DFT results

With GW (G0W0 from r2SCAN), we obtain for ordered CoPSe0.25S0.75 in R3 (+1.2% biaxial strain in the (10-10) plane) a calculated min. direct gap of 1.975 eV.
With MN12-SX, we obtain for KTlTeSe4 in Cm a calculated min. direct gap of 1.694 eV.